compound  symmetry  system  method  remark  result
rhombohedral GeSnN2  R-3m, rhombohedral  -  GGA-PBE  -  Voigt–Reuss–Hill shear modulus 67.65 GPa; VRH Young's modulus 174.8 GPa; C11 260.9 GPa; C12 96.95 GPa; C13 85.30 GPa; C33 212.7 GPa
monoclinic lithium tantalum niobium oxide Li2TaNbO6  C2/m, monoclinic  -  DFT-LDA  -  ΔEf -2.94 eV per atom
trigonal Mo2S2SeTe  P3m1, trigonal  -  rVV10  -  ΔEf -0.63 eV per atom
tetragonal Mg5S4Se  I4/mmm, tetragonal  -  SevenNet-0 (machine-learned potential)  -  C44 41.38 GPa; ν (Hill average) 0.289; aggregate compressional wave velocity VP 6.266 km s⁻¹; isotropic aggregate VS 3.416 km s⁻¹; Debye temperature derived from elastic moduli 428.9 K
orthorhombic Mg4PTe2Br  Pmm2, orthorhombic  -  GGA-PBE  -  ΔEf -0.83 eV per atom
rhombohedral silver bismuth sulfide AgBiS2  R-3m, rhombohedral  uniaxial [11-20] strain of +2.4%  HSE06@PBE  -  computed lowest direct bandgap 1.634 eV
K3Mo2Cl9  P63/mmc  +3.6% biaxial strain in the (0001) plane  GGA-PBE  -  maximum spin magnetic moment on a single atom 1.613 μB; total energy per atom referenced to zero strain 4.145 meV per atom; avg. in-plane stress (+ = tension) 0.731 GPa
trigonal gallium scandium nitride GaSc2N3  P3m1, trigonal  -  GGA-PBEsol  -  computed bandgap 2.45 eV
monoclinic intermetallic W2Mo3  C2/m, monoclinic  uniaxial [100] strain of +0.75%  r²SCAN  -  V/N 15.9 A^3/atom
triclinic Zr2Br5Cl3  P1, triclinic  ε_biax = +1.2% in the (010) plane  GLLB-SC  doubtful  directional harmonic mean hole mass ⟨1/mh*⟩⁻¹ 1.857 mₑ
orthorhombic intermetallic TiNbAl6  Cmmm, orthorhombic  uniaxial [100] strain of -1%  r²SCAN  -  V/N 15.6 A^3/atom
rhombohedral CdGePBi  R3m, rhombohedral  -  GGA-PBEsol  without LO-TO splitting  highest optical phonon frequency at Γ 386 cm-1